## trigonal Bi4As2Se3 [P-3m1, No. 164]
rev-vdW-DF2 results
remark: doubtful: the gap is so narrow that the bands may be crossed or inverted
calculated smallest direct gap: 0.096 eV

## orthorhombic K2SBr3Cl3 [Fmm2, No. 42]
WC results
calculated smallest direct gap: 1.857 eV

## orthorhombic GaAl2PAs2 [Imm2, No. 44], -3% (100) biaxial strain
PBEsol+SOC results
calculated smallest direct gap: 1.340 eV

## C2H4N2S2 [P21/c]
HSE06+D3 results
calculated smallest direct gap: 3.288 eV

## Pb3SeO6 [R-3]
hybrid DFT (HSE06) results
calculated smallest direct gap: 3.220 eV
hole mass (harmonic mean over directions): 0.908 m_e

## orthorhombic ordered In0.8Ga0.2As0.2Sb0.8 [Imm2, No. 44], -0.8% (001) biaxial strain
hybrid DFT (HSE06) results
calculated smallest direct gap: 0.201 eV

## monoclinic Cu2HgSiSeTe3 [Cm, No. 8]
HSE03 results
calculated smallest direct gap: 0.616 eV

## orthorhombic C7H13Cl2N [P212121, No. 19], at a pressure of 0.5 GPa
HSE06+D3(BJ) results
remark: doubtful: the cell isn't fully relaxed
calculated smallest direct gap: 6.548 eV